Simulation summary

amorphous SiO₂ with 4.1 OH/nm², MoCl5 adsorbed on a full inhibitor layer of benzotriazole (bound by benzotriazole + OH* → C6H4N3* + H2O; 2.1 per nm²), less one molecule per cell,, 1.45 nm² surface unit cell / r²SCAN+rVV10 (remark: one patch of a glass that a learned potential made; the reference layer relaxed to a lower form; the slab has a lower form) / shortest distance from the molecule's Cl to the surface's H: 2.34 angstrom / shortest distance from the molecule's Mo to the surface's O: 2.29 angstrom / h(Mo) of the precursor above the uppermost heavy atom of the unperturbed layer: 0.0 angstrom / net QTAIM (Bader) charge of the adsorbed species: -0.08 e